Calculated properties

compound; space group; case; theory; remark; result
Rb2Cu2HfTe4; C2/m; -; PBEsol; -; electronic density of states near the Fermi level (within about 0.2 eV) 0.117 states/eV per atom
AlAgY(10-10); No. 189; slab thickness = 18.6 Å; WC; -; electronic density of states near the Fermi level (within about 0.2 eV) 0.702 states/eV per atom
In7GaP7Sb; Cm; neutral P vacancy (site 4 of 7), 32-atom cell, from the pure elements; LDA; doubtful: it includes the strain energy of another functional's geometry; formation enthalpy 2.26 eV
Zn5S2SeTe2; I-4m2; (100) surface, 4.0 Å film; r²SCAN; -; surface energy per unit area 0.31 J/m2